Simulation summary

compound; space group; theory; density of states at the Fermi energy [per eV per atom]
Cr5 Se6 Te2; C2/m, monoclinic; r2SCAN; 0.32
Ag2 Al1 Mg3 Y3; P-62m, hexagonal; r2SCAN; 0.65
La5 Rh1 S4; I4/mmm, tetragonal; r²SCAN+rVV10; 0.60
Al2 Ge1 Mn3; Cmmm, orthorhombic; r2SCAN; 0.42